Calculated properties

the gas-phase ion-pair formation e⁻ + YCl3(NH3) → YCl3⁻ + NH3⁺ + e⁻; B2GP-PLYP-D3(BJ)//ωB97X-D3(BJ) (remark: not checked against measurements); thermochemical threshold at 0 K 10.04 eV